Computed values

When ScPtSn in F-43m is calculated with r²SCAN, the density is 9.18 g/cm³, the energy relative to the most stable decomposition products is -125 meV per atom, the energy of cohesion is 5.43 eV/atom and the total density of states (TDOS) at EF is 0.87 per eV per atom.